DFT results

cobalt atom replacing molybdenum next to a missing selenium atom in a free-standing 2H-MoSe2 monolayer by rev-vdW-DF2 (remark: not checked against measurements) -> association energy (positive = bound) for neutral pair from neutral constituents 1.52 eV
tetragonal dizirconium silicide in I4/mcm, paired Zr and Si vacancies by r²SCAN (remark: not checked against measurements; its lowest form is 2 × Si vacancy plus Si on Zr's site; uses lower magnetic states in which it wasn't relaxed) -> association energy (positive = bound) for 2 × Si vacancy and Si on Zr's site 1.79 eV
adjacent substitutional manganese (on the tungsten site) and oxygen (on the selenium site) in free-standing monolayer 2H-WSe2 by HSE (remark: not checked against measurements) -> association energy (positive = bound) for neutral pair from neutral constituents 0.24 eV
Ga on In's site beside a vacancy of Se in free-standing monolayer InSe by rev-vdW-DF2 (remark: not checked against measurements) -> association energy (positive = bound) for neutral pair from neutral constituents -0.20 eV